DFT results

| compound | symmetry | case | functional | remark | substitutional energy [eV] |
|---|---|---|---|---|---|
| MnLu2Se4 | I4_1/amd | Hf_Lu center, substituted fraction x = 1/8 | DFT-r2SCAN | doubtful: it includes the strain energy of another functional's geometry | 2.08 |